DFT results

1. Sc6As2SeS3 (C2): BEEF-vdW formation energy per atom -1.7 eV atom⁻¹
2. YScNb3C4 (Cm): r²SCAN+SOC (remark: doubtful: it includes the strain energy of another functional's geometry) formation energy per atom -0.7 eV atom⁻¹
3. Ta2CrRu3 (R-3m): SevenNet-l3i5 (machine-learned potential) formation energy per atom -0.2 eV atom⁻¹
4. WSnS2Se2 (Cm), freestanding sheet, layer count 1: rVV10 formation energy per atom -0.2 eV atom⁻¹
5. Ba3SrO8 (Immm): PBEsol+D3 (remark: doubtful: it includes the strain energy of another functional's geometry) formation energy per atom -2.1 eV atom⁻¹
6. IrAsTe (P213): PBEsol formation energy per atom -0.4 eV atom⁻¹
7. Lu8O8H5F3 (R3m): PBEsol formation energy per atom -2.9 eV atom⁻¹
8. NaBa2RuO6 (Fm-3m): r2SCAN formation energy per atom -2.0 eV atom⁻¹
9. Ta3Nb2N5 (P-6m2): PBEsol formation energy per atom -1.3 eV atom⁻¹
10. CaNbIr2Al (I-4m2): HSE06 (remark: doubtful: it includes the strain energy of another functional's geometry) formation energy per atom -0.7 eV atom⁻¹
11. InB3P2As2 (Amm2): r2SCAN formation energy per atom 0.1 eV atom⁻¹
12. RbLiPdF6 (P312): PET-MAD-S 1.6 (machine-learned potential) formation energy per atom -2.3 eV atom⁻¹
13. Nb6ZrV2Cr3 (Cmmm): HSE06 formation energy per atom 0.4 eV atom⁻¹
14. Au7Ag3 (C2/m): vdW-DF (remark: doubtful: it includes the strain energy of another functional's geometry) formation energy per atom 0.0 eV atom⁻¹
15. CaPbSn2Te4 (Imma): r2SCAN formation energy per atom -0.7 eV atom⁻¹
16. Ba6RuPtPd8Au8 (P2): r2SCAN formation energy per atom -0.5 eV atom⁻¹
17. PbSnSSe (R-3m): HSE06 (remark: doubtful: it includes the strain energy of another functional's geometry) formation energy per atom -0.5 eV atom⁻¹
18. Sc5Ga2N7 (C2/m): r2SCAN formation energy per atom -1.6 eV atom⁻¹
19. Zr2Pd3PtSi4 (C222): r2SCAN formation energy per atom -0.8 eV atom⁻¹
20. Zr3MoZn2 (Cmmm): r2SCAN formation energy per atom -0.2 eV atom⁻¹
21. Ta2CSeTe (P3m1), freestanding sheet, layer count 1: MS-B86bl (remark: doubtful: it includes the strain energy of another functional's geometry) formation energy per atom -0.6 eV atom⁻¹
22. Ti3AgAl4 (P2/m): MS-B86bl (remark: doubtful: it includes the strain energy of another functional's geometry) formation energy per atom -0.3 eV atom⁻¹
23. Hg3Zn2Te5 (Imm2): HSE06 formation energy per atom -0.4 eV atom⁻¹
24. Sn5Te7 (P-3m1): LDA formation energy per atom -0.2 eV atom⁻¹
25. Ta4CoNi (Cmme): PBEsol formation energy per atom -0.3 eV atom⁻¹
26. SrLa3Pd4As4 (C2/m): r2SCAN formation energy per atom -1.3 eV atom⁻¹
27. Ti3V5Cr16 (P-43m): PBEsol formation energy per atom 0.0 eV atom⁻¹
28. Hf3S4Te2 (C2/m), freestanding sheet, layer count 1: r²SCAN+D3(BJ) formation energy per atom -1.5 eV atom⁻¹
29. Au4Zn (R-3m): HSE06 (remark: doubtful: it includes the strain energy of another functional's geometry) formation energy per atom -0.1 eV atom⁻¹
30. Ti4GaGeN2 (P-6m2): PET-OMAD-S (machine-learned potential) formation energy per atom -1.4 eV atom⁻¹
31. YAgS2 (P2/m): LDA (remark: doubtful: it includes the strain energy of another functional's geometry) formation energy per atom -1.4 eV atom⁻¹
32. In2AlGaSe3Te (Pm): rev-vdW-DF2 formation energy per atom -0.5 eV atom⁻¹